{"formula": "bare Ir(111)", "case": "N atom (in C4H12N2Ti; bonded to 2 C and Ti) of the adsorbed product of the step Ti(NMe2)3* → Ti(NMe2)2* + NMe2* (earlier: Ti(NMe2)4 dissociates at its bond to NMe2), coverage 0.98 per nm²", "xc": "r2SCAN+rVV10", "remark": "the product may have lower forms", "shortest bond length N-C [Å]": 1.44, "longest bond length N-C [Å]": 1.45, "bond length N-Ti [Å]": 1.93, "height above the adsorbate-free surface's top heavy atom [Å]": 3.6}
{"formula": "Si(100)(2×1) with 0.5 ML OH and 0.5 ML H paired on each dimer, with OH confined to one side of the row", "case": "N atom (in a molecule with no bond to the surface; bonded to 3 C; accepting an H bond from O) of intact adsorbed NEt3, adsorbed at an areal density of 0.85/nm²", "xc": "r2SCAN+rVV10", "remark": "the surface is metastable, as it has a lower form", "shortest bond length N-C [Å]": 1.47, "longest bond length N-C [Å]": 1.48, "hydrogen-bond length from H to its acceptor (accepted from O) [Å]": 1.52, "height above the adsorbate-free surface's top heavy atom [Å]": 1.9}